SiMe3Cl adsorbed on fluorinated bixbyite In2O3(111), with 10.1 F per nm², coverage 0.56 per nm², reacted: split into SiC3H9 (on F) and Cl (on In), 1 Si-Cl bond opened | HSE06-D3//r2SCAN+rVV10 (remark: not checked against measurements; one of several forms of this termination; other products may be lower) | reactive chemisorption energy, gas-phase reference (negative = exothermic) -1.93 eV
zircon-type O₄SiZr, complex formed by a substitutional F impurity at the O site and a substitutional Y impurity at the Zr site, charge +1, spin 1/2, about C1 symmetry, nucleus: Si with 4 O at 1.60 to 1.67 Å, 1.67 Å from the atom with the most spin | DFT-HSE06 (remark: the isotropic part lacks core polarization) | ²⁹Si principal hyperfine coupling constant (smallest in magnitude) 20.5 MHz | ²⁹Si hyperfine parameter A_2 (principal values ordered by magnitude) 22.1 MHz | largest-magnitude principal component of A(²⁹Si) 23.3 MHz
AlCTa₂ [P6₃/mmc], substitutional Hf impurity at the Ta site | DFT-r2SCAN (remark: not checked against measurements) | solution energy of Hf relative to bulk Hf and bulk Ta -0.50 eV
fluorinated monoclinic HfO2(-111), with 18.3 F per nm², then modified (O replaced by 2 F: 2.3 per nm²), recoil ejection of HfF2 from the surface, kick along the outward normal to the group HfF2 as a whole, which has 5 Hf-F bonds to the surface and whose Hf lies 1.52 Å below the highest atom, 1.31 nm² cell at 0 K, one trajectory after a recoil of 10.04 eV, the departing fragment being the kicked atoms with any ligands that hung on them, less any that have broken away | r2SCAN molecular dynamics (remark: may be off, as the trajectory didn't conserve energy well) | departing fragment's kinetic energy normal to the surface at 231.67 fs 0.97 eV | departing fragment's kinetic energy normal to the surface at 292.24 fs 0.67 eV | departing fragment's kinetic energy normal to the surface at 370.09 fs 0.63 eV